First-principles data

Q: What does PBEsol on HSE06 geometries give for the model's 2 Si atoms bonded to two Si, one Ge and one H in the Si0.75Ge0.25 in a stack of SiO2 on Si0.75Ge0.25(001) pseudomorphic to Si (remark: atoms' shifts narrowly missed their lab check; one small model of the interface; the alloy is an ordered stand-in; the frozen core made Si's shifts 12% too large in test molecules)?
A: The mean initial-state ΔBE(Si 2p) relative to the Si0.75Ge0.25 interior average is -0.36 eV, the min. initial-state Si 2p CLS (vs. Si0.75Ge0.25 interior average) is -0.40 eV and the highest initial-state Si 2p core-level shift with respect to the mean in the Si0.75Ge0.25 interior is -0.31 eV.